Simulation summary

crystal; space group; system; functional; remark; result
diamond cubic Si; Fd-3m; substitutional Sb dopant, in its lowest form at each charge; r²SCAN; -; isotropic principal value of the elastic dipole (positive if it expands the crystal) (charge +1, Fermi level at the valence band top) 7.3 eV
fcc Ni; -; substitutional Cu dopant; PBEsol; the same calculation in RPBE missed its lab check; isotropic principal value of the elastic dipole (positive if it expands the crystal) 1.2 eV
cubic InP; F-43m; In-site Cu, in its lowest form at each charge; DD-r2SCAN; -; isotropic principal value of the elastic dipole (positive if it expands the crystal) (charge -2, Fermi level at the valence band top) -7.5 eV
CsCl-type RuAl; -; Ru-site Ni; r²SCAN; not checked against measurements; isotropic principal value of the elastic dipole (positive if it expands the crystal) -3.7 eV
B2 NiAl; -; Al-site Ir; PBEsol; not checked against measurements; isotropic principal value of the elastic dipole (positive if it expands the crystal) 1.8 eV
L12 Al3Sc; Pm-3m; Nb on Sc's site; PBEsol; not checked against measurements; isotropic principal value of the elastic dipole (positive if it expands the crystal) -3.7 eV
cubic diamond (C); -; Zn at an interstitial site, in the lowest form on its migration path; r²SCAN; this method missed its lab check; isotropic principal value of the elastic dipole (positive if it expands the crystal) (charge +2, Fermi level at the valence band top) 45.9 eV
zincblende GaP; -; Ga-site Ti, in its lowest form at each charge; DD-r2SCAN; not checked against measurements; isotropic principal value of the elastic dipole (positive if it expands the crystal) (charge +1, Fermi level at the valence band top) 3.3 eV
rock-salt ZrN; Fm-3m; interstitial He, in the lowest form on its migration path; PBEsol; not checked against measurements; isotropic principal value of the elastic dipole (positive if it expands the crystal) 8.1 eV
rocksalt TiN; Fm-3m; Ti-site Ga; r²SCAN; not checked against measurements; isotropic principal value of the elastic dipole (positive if it expands the crystal) 0.9 eV
Au; Fm-3m; interstitial H, in the lowest form on its migration path; RPBE; the same calculation in PBEsol missed its lab check; isotropic principal value of the elastic dipole (positive if it expands the crystal) 3.9 eV
Co; Fm-3m; Mg on Co's site; PBEsol; the same calculation in RPBE missed its lab check; isotropic principal value of the elastic dipole (positive if it expands the crystal) 7.1 eV
rocksalt TiC; -; B at an interstitial site, in the lowest form on its migration path; RPBE; not checked against measurements; isotropic principal value of the elastic dipole (positive if it expands the crystal) 10.6 eV
alpha-Ge; -; substitutional Ta dopant, in its lowest form at each charge; DD-r2SCAN; -; isotropic principal value of the elastic dipole (positive if it expands the crystal) (charge -1, Fermi level at the valence band top) 4.6 eV
Ag; Fm-3m; W on Ag's site; PBEsol; this method missed its lab check; isotropic principal value of the elastic dipole (positive if it expands the crystal) -0.6 eV
zincblende GaAs; F-43m; Ge at an interstitial site, in the lowest form on its migration path; r²SCAN; this method missed its lab check; isotropic principal value of the elastic dipole (positive if it expands the crystal) (charge +2, Fermi level at the valence band top) 10.6 eV
c-BN; -; N-site S, in its lowest form at each charge; HSE06; not checked against measurements; isotropic principal value of the elastic dipole (positive if it expands the crystal) (charge +1, Fermi level at the valence band top) 23.1 eV
NiSi2; Fm-3m; Ni-site Mo; r²SCAN; not checked against measurements; isotropic principal value of the elastic dipole (positive if it expands the crystal) 7.9 eV
Ta; Im-3m; substitutional Ir dopant; RPBE; the same calculation in PBEsol missed its lab check; isotropic principal value of the elastic dipole (positive if it expands the crystal) -6.5 eV
zincblende AlAs; -; Al antisite on the As site, in its lowest form at each charge; r²SCAN; not checked against measurements; isotropic principal value of the elastic dipole (positive if it expands the crystal) (charge +1, Fermi level at the valence band top) 5.1 eV
zinc-blende SiGe; F-43m; Ag on Si's site, an ordered alloy, in its lowest form at each charge; DD-r2SCAN; "the spin is unsure; not checked against measurements"; isotropic principal value of the elastic dipole (positive if it expands the crystal) (charge 0) 3.9 eV
face-centered cubic Al; -; substitutional Fe dopant; PBEsol; this method missed its lab check; isotropic principal value of the elastic dipole (positive if it expands the crystal) -6.8 eV
fcc Cu; -; substitutional vanadium dopant; PBEsol; this method missed its lab check; isotropic principal value of the elastic dipole (positive if it expands the crystal) 3.2 eV
fcc Ir; Fm-3m; substitutional Be dopant; r²SCAN; the same calculation in PBEsol missed its lab check; isotropic principal value of the elastic dipole (positive if it expands the crystal) -8.7 eV
body-centered cubic Mo; -; substitutional Mn dopant; r²SCAN; the same calculation in PBEsol missed its lab check; isotropic principal value of the elastic dipole (positive if it expands the crystal) -3.1 eV
face-centered cubic Rh; -; substitutional Co dopant; PBEsol; this method missed its lab check; isotropic principal value of the elastic dipole (positive if it expands the crystal) -4.5 eV
cubic BAs; -; missing As atom, in its lowest form at each charge; r²SCAN; "the same atoms are lower as another defect; not checked against measurements"; isotropic principal value of the elastic dipole (positive if it expands the crystal) (charge +1, Fermi level at the valence band top) -1.0 eV
B1 MgO; -; Mg-site Pb, in its lowest form at each charge; DD-r2SCAN; not checked against measurements; isotropic principal value of the elastic dipole (positive if it expands the crystal) (charge 0) 22.7 eV
rocksalt TaC; -; Ta-site Zr; PBEsol; not checked against measurements; isotropic principal value of the elastic dipole (positive if it expands the crystal) 6.2 eV
3C-SiC; F-43m; interstitial Cu, in the lowest form on its migration path; r²SCAN; not checked against measurements; isotropic principal value of the elastic dipole (positive if it expands the crystal) (charge +1, Fermi level at the valence band top) 14.4 eV